First-principles data

crystal & space group & system & functional & remark & result \\
\hline
an O vacancy near the interface of amorphous Al2O3 on β-Ga2O3(-201) & - & 6.0 Å into the β-Ga2O3 from interface 1, at a site bonded to 4 Ga & DFT-r2SCAN & one site in one model; the same calculation in HSE06 missed its lab check & Fermi-level position of the +2/0 charge-state crossover above the β-Ga2O3 VBM 2.28 eV \\
BN & F-43m & C-for-N substitution next to a C-for-N substitution, charge -1, spin 1/2, about C2v symmetry, nucleus: B with 4 N at 1.55 to 1.57 Å, 3.05 Å from the atom with the most spin, mean of 4 alike & DD-PBE0 on HSE06 geometries & - & a_iso(¹¹B) 1.11 MHz; A_dip(¹¹B) (A∥ = A_iso + 2A_dip) 0.74 MHz; C_Q(¹¹B) -0.13 MHz; net spin within the atom's Voronoi cell 0.003 electrons \\
amorphous InGaZnO4 with a surface OH density of 6.9 nm⁻² & - & band of the O-H stretch of weakly hydrogen-bonded OH bonded to Ga and W (one mode per cell) at the reacting site after the step O-WF5* + H2O → O-WF4(OH)* + HF (earlier: WF6 binds at O-H and loses F as HF), A_cell = 1.2 nm² & r²SCAN+rVV10 & one small patch, and a learned potential made the glass; the product may have lower forms & average length of the bonds undergoing the stretching vibration 0.970 Å; interatomic force constant along the bond axis, from the Cartesian Hessian 45.7 eV/Å²; hydrogen-bonding distance r(H···O) 2.27 Å \\
Mg at the [1-10] Σ19 (116) symmetric tilt grain boundary in bcc Mo & - & solute at the Mo site with the most free volume, 1 atom per 0.61 nm² & DFT-r2SCAN & this method missed its lab check & ΔE_seg (bulk Mo substitutional reference, negative = exothermic segregation) -0.99 eV \\
Ti(CH3CH(CH3)O)4 adsorbed on Si-terminated C54-TiSi2(111) precovered with 7.7 CH3 per nm² & - & 1.82 nm² cell & r²SCAN+rVV10//rev-vdW-DF2 & the same calculation in rev-vdW-DF2 missed its lab check on clean surfaces; the surface itself rearranges; an adsorbed state may be short-lived; the clean surface was searched harder than the layer; it binds differently on the clean surface & change in adsorbate binding energy from the clean surface (positive = weakened, negative = strengthened) 1.20 eV \\
interstitial O in the subsurface of Al/Ru-terminated RuAl(110) & - & O coverage 5.3 atoms/nm² (4 per cell), most weakly bound atom at its most stable subsurface site within 2.15 Å of the surface, the rest staying adsorbed & rev-vdW-DF2 & - & max. host atom displacement (combined effect of all O in the cell) 0.69 Å; energy cost of the host-lattice distortion caused by all O atoms in the cell together 1.96 eV \\
hydroxylated (101) face of α-cristobalite SiO2 with 4.9 OH nm⁻² present as single silanols & - & band of the bend of OH bonded to Si (mixed with the Si-O stretch of OH bonded to Si; one mode per cell) at the reacting site before the step O-HfCl3* + H2Se → O-HfCl2(SeH)* + HCl (earlier: HfCl4 binds at O-H and loses Cl as HCl), A_cell = 1.6 nm² & DFT-PBEsol & such values missed their lab check in r2SCAN+rVV10 & harm. freq. 908 1/cm \\
a free-standing (001) film of 6 cation layers cut from monoclinic (P21/c) Hf0.5Zr0.5O2 & - & Hf and Zr in alternate planes, with 4 H2O taken up on each face per 27 Å² cell & HSE06 on r²SCAN+rVV10 geometries & not checked against measurements; some molecules are loosely bound and turn easily; sensitive to the arrangement of H; the k-mesh can miss a band edge & IE (lower-E_vac face) 7.49 eV; E_vac − E_CBM on the side where the vacuum level is lower 2.00 eV \\